BiBr6Li2Na in R-3 (biaxial ε∥ = +2.25%, (0001) plane) was studied in r2SCAN+SOC, where its calculated electronic band gap equals 2.80 eV. BeHg2S5Zn2 in R3m was studied in DSH, where its calculated electronic band gap equals 2.09 eV. RhSnSr in P4/nmm (+2% [110] uniaxial strain) was studied in HSE06, where its density of states within about 0.2 eV of the Fermi energy equals 0.594 states/eV per atom, its E_strain equals 4.004 meV/atom and its uniaxial stress (tension positive) equals 2.077 GPa. BaCaO6ScTa in F-43m was studied in r2SCAN+D3(BJ)-ATM (remark: doubtful: the cell and its end members may not have kept one structure), where its ΔE_mix vs. Fm-3m Ba2ScTaO6 and Fm-3m Ca2ScTaO6 equals 12.08 meV/atom. GaSbSr in P3m1 was studied in PBEsol, where its volume equals 28.4 Å^3/atom. Within PBEsol, Ag2Tl in Cm is found to have a volume of 20.1 Å^3/atom. Within DSH, AlCdCuS3 in Cm (biaxial ε∥ = +1%, (001) plane) is found to have a calculated electronic band gap of 2.65 eV. AsGa3P2 in P3m1 was studied in PBEsol+D3(BJ), where its calculated electronic band gap equals 1.24 eV. Cu2NiO4Si in P2/m was studied in r2SCAN, where its net magnetization equals 0.25 Bohr magnetons per atom. Within LDA, CdSiSr2 in Amm2 is found to have a ΔEf of -0.36 eV/atom. Al3Sr2 in Fdd2 was studied in PBEsol, where its volume equals 27.0 Å^3/atom. As3In4N in Cm was studied in PET-OMAD-S (machine-learned potential), where its highest zone-center phonon frequency of the computed cell equals 480.2 cm-1.